Calculated properties

CSb7 (No. 160) was studied in r2SCAN+rVV10, where its magnetic moment per atom equals 0.00 μ_B/atom.

Within r2SCAN, BaCa2(AsO4)2 (No. 148) is found to have a magnetic moment per atom of 0.00 μ_B/atom.

Within r2SCAN+rVV10, BePtSe3 (No. 156) is found to have a magnetic moment per atom of 0.01 μ_B/atom.

Within r2SCAN, Rh3B7O13Br (No. 219) is found to have a magnetic moment per atom of 0.00 μ_B/atom.

PdAl2O4 (P-1) was studied in r2SCAN, where its magnetic moment per atom equals 0.00 μ_B/atom.

LaPtAl (No. 187) was studied in r2SCAN, where its magnetic moment per atom equals 0.00 μ_B/atom.

Within r2SCAN+U, CuNiO2 (No. 12) is found to have a magnetic moment per atom of 0.00 μ_B/atom.

Al2TiS4 (P-4m2) was studied in r2SCAN+rVV10, where its magnetic moment per atom equals 0.00 μ_B/atom.